Simulation summary

Within PBEsol+D3(BJ), Zn2AlNO2 (space group Cmc21) is found to have a volume per atom of 11.1 Å3/atom.